Computed values

Within r²SCAN, Ca7YPd8 [Pm-3m] (spin-orbit: if heavy) is found to have a line resistivity at 8 nm linewidth and 300 K (square cross-section, r2SCAN with any spin-orbit coupling correction) of 22.0 μΩ cm.